Al<sub>6</sub>BaCo<sub>2</sub>Ga<sub>3</sub> in P6/mmm
functional: r2SCAN
net magnetic moment μ: 0.00 μ_B/atom

Li<sub>2</sub>N<sub>2</sub>Th in P-3m1
functional: HSE06+D3
net magnetic moment μ: 0.00 μ_B/atom

LiSn2As2 in P-3m1
functional: r2SCAN
net magnetic moment μ: 0.00 μ_B/atom

B<sub>4</sub>CeRe<sub>4</sub> in P4<sub>2</sub>/nmc
functional: r2SCAN
net magnetic moment μ: 0.00 μ_B/atom

VSiF6 in P312
functional: r2SCAN+U
net magnetic moment μ: 0.00 μ_B/atom

Ag<sub>3</sub>PS<sub>3</sub> in R3
functional: r2SCANh
net magnetic moment μ: 0.00 μ_B/atom

F<sub>5</sub>OSrTi<sub>2</sub> in I4mm
functional: r2SCAN
net magnetic moment μ: 0.00 μ_B/atom

INZn<sub>2</sub> in Pnma
functional: HSE06
net magnetic moment μ: 0.00 μ_B/atom

H<sub>6</sub>K<sub>2</sub>LuRe in Fm-3m
functional: r2SCAN+rVV10
net magnetic moment μ: 0.00 μ_B/atom

LaNb<sub>2</sub>O<sub>8</sub>Y in I-4
functional: r2SCAN
net magnetic moment μ: 0.00 μ_B/atom

rock salt GeTh
functional: r2SCAN+rVV10
net magnetic moment μ: 0.00 μ_B/atom

Cl<sub>3</sub>GeNa in P2<sub>1</sub>2<sub>1</sub>2<sub>1</sub>
functional: r2SCAN+rVV10
net magnetic moment μ: 0.00 μ_B/atom

Al<sub>3</sub>Pt<sub>4</sub>Rh in Pbam
functional: PBE
net magnetic moment μ: 0.00 μ_B/atom

InMn<sub>2</sub>Ni<sub>4</sub>Sn in R-3m
functional: PBE
net magnetic moment μ: 1.05 μ_B/atom

BiF<sub>6</sub>Mn in P4<sub>2</sub>/m
functional: r2SCAN+U+rVV10
net magnetic moment μ: 0.00 μ_B/atom

BiLaTe<sub>3</sub> in R3m
functional: r2SCAN+rVV10
net magnetic moment μ: 0.00 μ_B/atom

CsBa2Nb3O10 in P4/mmm
functional: PBE
net magnetic moment μ: 0.00 μ_B/atom

CuCo(CO3)2 in P21/c
functional: r2SCAN
net magnetic moment μ: 0.00 μ_B/atom

GaNaS<sub>2</sub> in I-42d
functional: HSEsol
net magnetic moment μ: 0.00 μ_B/atom

Al<sub>2</sub>O<sub>3</sub> in C2/m
functional: r2SCAN+U
net magnetic moment μ: 0.00 μ_B/atom

Hf<sub>4</sub>La<sub>2</sub>O<sub>11</sub> in Cm
functional: r2SCAN
net magnetic moment μ: 0.00 μ_B/atom

Al<sub>4</sub>Cu<sub>8</sub>Gd<sub>2</sub>Ni<sub>5</sub> in C2/m
functional: r2SCAN
net magnetic moment μ: 0.78 μ_B/atom

Nb<sub>2</sub>PbS<sub>2</sub> in P-3m1
functional: PBE
net magnetic moment μ: 0.00 μ_B/atom

Mn4Fe3Nb3O20 in Cmmm
functional: r2SCAN+U
remark: the magnetic order is undecided
net magnetic moment μ: 0.10 μ_B/atom

EuTh2As2 in Pnma
functional: r2SCAN
net magnetic moment μ: 0.00 μ_B/atom

Ho<sub>4</sub>K<sub>2</sub>O<sub>7</sub> in R32
functional: r2SCAN
remark: 4f moments left out
net magnetic moment μ: 0.00 μ_B/atom

YNi2B2 in C2/c
functional: PBE
net magnetic moment μ: 0.00 μ_B/atom

Bi<sub>2</sub>F<sub>3</sub>MnO<sub>3</sub> in P2<sub>1</sub>
functional: r2SCAN+rVV10
net magnetic moment μ: 0.00 μ_B/atom

Nb<sub>3</sub>O<sub>6</sub>Sr in R32
functional: PBEsol
net magnetic moment μ: 0.00 μ_B/atom

GeHNiSc in P4/nmm
functional: r2SCAN
net magnetic moment μ: 0.14 μ_B/atom

CdCu<sub>2</sub>SnTe<sub>4</sub> in Pmn2<sub>1</sub>
functional: r2SCAN+rVV10
net magnetic moment μ: 0.00 μ_B/atom

Fe<sub>4</sub>HfSi<sub>2</sub> in Pnnm
functional: r2SCAN
net magnetic moment μ: 0.00 μ_B/atom